r2SCAN+U shifted to the HSE06 gap run on CaFe3Si2O8(OH) in P2_1/c finished: long-wavelength limit of the optical refractive index n∞ = 1.94, electronic dielectric constant = 3.78, real refractive index (589 nm) = 1.72, static electronic birefringence = 0.206, birefringence (λ = 589 nm) = 0.676, optical absorption edge at 1 μm⁻¹ (direct transitions only) = 1.67 eV [measured: refractive index 1.9 (ilvaite, at 589 nm, mineral)]
r2SCAN shifted to the HSE06 gap run on AgInCr4Se8 in F-43m finished: long-wavelength limit of the optical refractive index n∞ = 3.17, electronic dielectric constant = 10.1, real refractive index (589 nm) = 3.77, optical absorption edge at 1 μm⁻¹ (direct transitions only) = 1.49 eV, calculated absorption onset energy minus bandgap = 0.82 eV, optical absorption edge at 10 μm⁻¹ (direct transitions only) = 1.86 eV
r2SCAN shifted to the HSE06 gap run on CaCuTi(PO4)3 in R3c finished: long-wavelength limit of the optical refractive index n∞ = 2.02, electronic dielectric constant = 4.08, real refractive index (589 nm) = 2.41, static electronic birefringence = 0.031, birefringence (λ = 589 nm) = 0.060, optical absorption edge at 1 μm⁻¹ (direct transitions only) = 2.36 eV
r2SCAN+rVV10 shifted to the HSE06 gap run on TlMgPuCl6 in P-31c finished: long-wavelength limit of the optical refractive index n∞ = 1.70, electronic dielectric constant = 2.89, real refractive index (589 nm) = 1.72, static electronic birefringence = 0.024, birefringence (λ = 589 nm) = 0.026, Abbe number (νd) = 46